Calculated properties

Task: estimate the PET-OMat-S (machine-learned potential) result for Cu6 In1 Ni1 (P-6m2) (remark: without LO-TO splitting).
Answer: top zone-centre optical mode 243 1/cm

Task: estimate the SCAN result for Fe3 Pt1 (P4/mmm).
Answer: total magnetic moment per atom 2.28 Bohr magnetons per atom
In experiments on Fe3 Pt1 (Cu3Au (L1_2) type, ordered, Pm-3m), the saturation moment per atom is 2.2 μB (extrapolated to 0 K, magnetization).

Q: What does PBEsol give for Cd1 Pb2 S6 Sn3 (C2/m)?
A: The onset energy of strong light absorption (abs. coeff. 10/μm) is 1.264 eV, the reflectance R at λ = 589 nm is 51.12 %, the index of refraction at 589 nm is 4.841, the extinction coefficient k at 589 nm is 2.344, the index of refraction at 193 nm is 1.085 and the extinction coefficient k at 193 nm is 1.677.

Q: What does PBEsol give for Au2 Se2 Si1 Te2 Zn1 (C2)?
A: The electron effective mass is 0.24 m_0.